Crystal, Space group, Functional, Remark, ΔH_mix relative to In₃Al₃As₄Sb₂ (Cm) and Ga₃Al₃As₄Sb₂ (Cm) [meV atom⁻¹]
monoclinic In₂GaAl₃As₄Sb₂, Cm, WC, doubtful: it includes the strain energy of another functional's geometry, 17.63